First-principles data

The etch step (*O)2SiF2 + ClF3(g) → (*O)SiF3 + *OClF2 (ClF3 breaking the Si-O back bond; once the site has reacted with 1 HF) on (101) face of low cristobalite (SiO2) bearing 4.9 F atoms per nm² (1.63 nm² cell) was studied in r²SCAN+rVV10 (remark: this method missed its lab check on barriers; a lower path may exist), where its activation energy Ea with respect to the adsorbed reactant state equals 0.78 eV, its energy of the transition state with respect to the infinitely separated reactants equals 0.43 eV and its ΔE‡_overall (maximum of Ej − Ei with state j after state i) equals 0.78 eV.
The etch step (*Si)(*SiH)2SiF + HF(g) → (*Si)(*SiH)SiF2 + *SiH2 (HF breaking the Si-Si chain bond) on H-Si(110) surface with each top Si atom singly terminated (1.25 nm² cell) was studied in RPBE//r²SCAN+rVV10 (remark: r2SCAN+rVV10 missed its lab check on barriers), where its activation energy Ea with respect to the adsorbed reactant state equals 1.94 eV, its energy of the transition state with respect to the infinitely separated reactants equals 1.85 eV and its reverse barrier height equals 1.60 eV.